compound & symmetry & method & volume [Å³ per atom] \\
\hline
LiScI$_{4}$ & P2/m & optB88-vdW & 34.8 \\